Computed values

When an Al vacancy near the interface of Si3N4 on the polar faces of Al0.25Ga0.75N (1.4 Å into the Al0.25Ga0.75N from interface 2, the N face, (000-1), of Al0.25Ga0.75N against Si3N4, at a site bonded to 4 N, Fermi level at the VBM of Al0.25Ga0.75N, against fcc Al) is calculated with HISS (remark: one site in one model; includes a wider rearrangement of the stack; not converged with the cell's size; a hybrid's energy for a metal is a doubtful reference; not checked against measurements), the E^f (q = -2) is 13.75 eV and the E^f (q = -3) is 16.49 eV.
We ran r²SCAN+rVV10//rev-vdW-DF2 on SiH2I adsorbed on Si-terminated PtSi(011) (axes b < a < c) precovered with 17.7 Pt per nm² (1.58 nm² cell) (remark: the same calculation in rev-vdW-DF2 missed its lab check on clean surfaces; the surface itself rearranges; an adsorbed state may be short-lived) and found that its formation energy relative to SiH4(g), HI(g) and H2(g) is -2.61 eV and its ΔE_ads relative to the clean surface (positive = weaker adsorption) is -0.62 eV.
When Al(C2H5) on Al-terminated NiAl(100) is calculated with RPBE//rev-vdW-DF2 (remark: the same calculation in rev-vdW-DF2 missed its lab check), the formation energy relative to Al(s), CH4(g) and H2(g) is 0.50 eV.
We ran HSE on an O vacancy near the interface of nitrided SiO2 on 4H-SiC(11-20) (3.4 Å into the amorphous SiO2 from interface 1, at a site bonded to 2 Si, Fermi level at the VBM of 4H-SiC, against O2 molecules) (remark: one site in one model; not checked against measurements) and found that its E^f (q = +2) is 6.35 eV, its E^f (q = +1) is 6.54 eV and its E^f (q = 0) is 5.63 eV.
When Rh(CH2CHCHCH2)Cp adsorbed on Rh(111) precovered with 5.7 NH per nm² (1.57 nm² cell) is calculated with r²SCAN+rVV10//rev-vdW-DF2 (remark: the same calculation in rev-vdW-DF2 missed its lab check on clean surfaces; the slab's lower magnetic state isn't used), the formation energy (against Rh(CH2CHCHCH2)Cp(g)) is -1.47 eV and the ΔE_ads relative to the clean surface (positive = weaker adsorption) is 1.82 eV.
When Ti(N(CH3)2)3Cp adsorbed on Si-terminated C54-TiSi2(111) precovered with 8.8 Cl per nm² (1.82 nm² cell) is calculated with rev-vdW-DF2 (remark: this method missed its lab check on clean surfaces; may include a further rebuilding of the surface), the E_form vs. Ti(N(CH3)2)3Cp(g) is -0.77 eV.
We ran HSE06 (relaxed in HSE06) on substitutional Cl at the O site in a-InGaZnO with In:Ga:Zn = 5:1:6 (at an O site originally bonded to Zn at 1.94 Å, Zn at 1.97 Å, Zn at 2.03 Å, In at 2.10 Å, Fermi level at the conduction band minimum, against ½Cl2 and ½O2) (remark: a learned potential made the glass; not checked against measurements; one site in one model; includes a lasting rearrangement of the glass) and found that its defect formation energy E^f[X^q] for q = +1 is 1.25 eV.
We ran r²SCAN on interstitial H near the interface of GeO2 on Ge(111) (2.2 Å into the amorphous GeO2 from interface 1, bonded to 1 O at charge +1, bonded to 1 O at charge -1, Fermi level at the VBM of Ge, against H2 molecules) (remark: one site in one model; the H stays a proton, with its electrons on the stack's own atoms; not checked against measurements) and found that its E^f (q = 0) is 0.52 eV and its E^f (q = -1) is 0.83 eV.